{"compound": "TaScBa2O6", "space_group": "Pmm2", "system": "+3% strain along the [100] axis, no transverse cell relaxation", "method": "rSCAN", "conduction-band effective mass [m0]": 0.61}